Crystal  Space group  System  Functional  Remark  Result
gaseous WO2(NEt2)2  -  name: bis(diethylamido)dioxotungsten  G0W0@ωB97X-D3(BJ)//ωB97X-D3(BJ)  not checked against measurements  E_B of occupied level 1 (numbered from the HOMO, degenerate levels grouped) 8.4 eV; E_B of occupied level 2 (numbered from the HOMO, degenerate levels grouped) 9.5 eV; E_B of occupied level 3 (numbered from the HOMO, degenerate levels grouped) 10.3 eV; E_B of occupied level 4 (numbered from the HOMO, degenerate levels grouped) 10.7 eV; E_B of occupied level 5 (numbered from the HOMO, degenerate levels grouped) 11.8 eV; E_B of occupied level 6 (numbered from the HOMO, degenerate levels grouped) 11.9 eV
N on O's site near the interface of SiO2 on the polar faces of Al0.25Ga0.75N  -  5.5 Å into the amorphous SiO2 from interface 2, the N face, (000-1), of Al0.25Ga0.75N against SiO2, at a site bonded to 2 Si  hybrid DFT (HSE06)  one site in one model  total spin magnetisation in charge state 0 1 μB; closest-neighbor bond length of the N atom, to Si, charge state 0 1.685 angstrom; IAO charge of the N atom, charge state 0 -0.79 e; largest Hirshfeld-projected spin on any one atom, an N atom, charge state 0 0.76 μB
Ga-Zn-O in the amorphous phase (Ga:Zn at. ratio 2:1)  -  O atom (bonded to 2 Ga and 1 Zn; 3.20 Å from the defect) at interstitial H (charge -1; as a hydroxyl; nearest metals Zn at 2.3 Å, Ga at 2.5 Å, Ga at 3.1 Å, Zn at 3.4 Å and Ga at 3.4 Å)  HSE06 on r2SCAN geometries  such values missed their lab check; a learned potential made the glass; metals trap two of the electrons  electric quadrupole coupling constant C_Q of the O-17 nucleus 5.35 MHz
wurtzite gallium nitride  P63mc, hexagonal  Be–Fe complex (Be(i)–Fe(Ga)), charge +1, spin 2, about Cs symmetry, nucleus: Ga with 4 N at 1.88 to 2.02 Å and 1 Be at 2.27 Å, 3.6 Å from the atom with the most spin, mean of 2 alike  r2SCAN on HSE06 geometries  -  ⁶⁹Ga quadrupole coupling constant 35.3 MHz; atomic spin population (Voronoi partitioning) 0.006 electrons
5-atom Pt cluster on the β-Si3N4(10-10) surface with NH2 and NH groups at 4.5 and 4.5 per nm², respectively  -  most stable cluster geometry obtained, surface reaction not included  DFT (PBEsol)  the same calculation in r2SCAN+rVV10 missed its lab check; may include a change of the surface itself; a lower flat form between the capping groups may have been missed; the program warned about an electronic state; the flat form isn't level  binding energy per atom relative to free atoms (positive = bound) 4.53 eV
silicon-I  -  Co–Zn complex (Co(i)–Zn(Si)), spin magnetic moments of 0 and 1 μB in charge states +1 and 0, respectively  hybrid DFT (HSE06)  may be a broken-symmetry spin state; the spin is unsure  donor level (0/+) above E_v 0.08 eV; donor level (0/+) below E_c 1.06 eV
sapphire (alumina)  -  Zr–Ge complex (Zr(Al)–Ge(Al)), charge +1, spin 1/2, about C3 symmetry, nucleus: O with 2 Al at 1.82 to 1.83 Å and 1 Zr at 2.08 Å, 2.34 Å from the atom with the most spin, mean of 3 alike  hybrid DFT (HSE06)  this charge is never the stable one  ¹⁷O HFC principal value A_ii (lowest in magnitude) -53.2 MHz; intermediate-magnitude principal value of the ¹⁷O hyperfine tensor -53.5 MHz; largest-magnitude principal value of the ¹⁷O hyperfine tensor -112 MHz; core contribution to the ¹⁷O Fermi contact term 15.5 MHz
dissociation of adsorbed MoO2Br2 into adsorbed MoOBr2 and O on Al-precovered Mo(321) (5.4 Al atoms per nm²)  -  in-plane cell area 1.11 nm²  harmonic transition-state theory on r2SCAN+rVV10//rev-vdW-DF2  the same calculation in rev-vdW-DF2 missed its lab check on clean surfaces' barriers; may be too fast, as any rise to the separated fragments isn't counted  log10 of the reactive sticking coefficient at 300 °C 0.0
a single Nb adatom on monolayer h-BN  -  -  HSE06//r2SCAN+rVV10  the same calculation in r2SCAN+rVV10 missed its lab check on barriers  surface migration energy by the hopping mechanism, easiest direction 0.364 eV
pristine AlN (10-10) facet  -  surface Al atom (bonded to 4 N, and to W of the adsorbate; 1.1 Å below the adsorbate-free surface's top heavy atom) beside reacted W(NtBu)2(NMe2)2 (split into C10H24N3W (on Al and N) and C2H6N (on Al)), at a coverage of 0.59/nm²  r2SCAN on r2SCAN+rVV10 geometries  other products may be lower  ground-state partial charge on Al from Bader analysis 2.38 e; Al Bader charge (core-hole state, incl. hole charge) 2.65 e
hexagonal niobium nitride  P-6m2, hexagonal  O interstitial (O(i)), ground-state configuration, O adjacent to 3 Nb and 6 N, O2 gas as the O reservoir  RPBE on rescaled r2SCAN geometries  not checked against measurements  heat of solution without zero-point correction 0.67 eV; zero-point-corrected dissolution energy (zero-point term from r²SCAN) 0.75 eV
Ir(CH2CHCH2)(CO)3* dissociation to Ir(CH2CHCH)(CO)3* + H* at the (111) surface of iridium  -  -  harmonic transition-state theory on RPBE//rev-vdW-DF2  the barrier may be far too high, as the path may not begin at the reactant's lowest pose; it probably has a faster way to split  300 °C reverse rate constant per site at unit coverages, log10(k/s⁻¹) 6.5; log10 of the reactive sticking coefficient at 300 °C 0.0
hexagonal titanium  P63/mmc, hexagonal  P trapped at a vacancy, equilibrated vacancies, P_P2 = 1 bar, provided no compound phase forms  r2SCAN+rVV10 on rescaled r2SCAN geometries  not checked against measurements; beyond the dilute limit, so only a formal value  base-10 logarithm of the solid solubility of phosphorus at 100 °C in atoms per matrix atom 35.9; base-10 logarithm of the solid solubility of phosphorus at 400 °C in atoms per matrix atom 18.0; base-10 logarithm of the solid solubility of phosphorus at 800 °C in atoms per matrix atom 9.8
HfZrO4  Pc  Si on Hf's site, net spin 1 μB at charge +1 and 0 μB at charge 0  HISS  it has rearranged away from the named sites  configuration-coordinate difference ΔQ between the q = +1 and q = 0 equilibrium geometries 3.60 amu^½ Å; largest atom displacement on changing charge state, +1/0 0.35 angstrom
amorphous In-Ga oxide (In:Ga = 2:1)  -  O atom (of a hydroxyl; neighbours Ga at 1.90 Å (which has 5 O), In at 2.08 Å (5 O); H at 0.987 Å; 0.99 Å from the defect) at interstitial H (charge +1; as a hydroxyl; nearest metals Ga at 2.5 Å, In at 2.7 Å, In at 2.8 Å, Ga at 3.1 Å and In at 3.1 Å), 1 eV broadening, energy scale calibrated to ZnO's measured peak  r2SCAN with half a core hole  such values missed their lab check; a learned potential made the glass; includes a lasting rearrangement of the glass  O K-edge onset energy (σ = 0.25 Mb) 533.54 eV; center of gravity of the O K-edge absorption from 528 to 548 eV 540.29 eV; O K-edge NEXAFS peak position (1st of 3) 536.6 eV; O K-edge XAS peak position (peak 2 of 3) 540.0 eV; O K-edge absorption peak energy (3rd of 3 peaks) 546.6 eV
zinc-blende GaSb  F-43m  Ni on Ga's site, net spin 2 μB at charge -1 and 1 μB at charge -2  r2SCAN + one-dimensional multiphonon theory with HSE06 coupling  one charge would lose its carrier to a band; from an extrapolated curve; other routes probably dominate; such values missed their lab check badly, and real capture can be far faster  hole capture cross section by direct multiphonon emission at 300 K for the defect in charge state -2 7.5e-22 cm²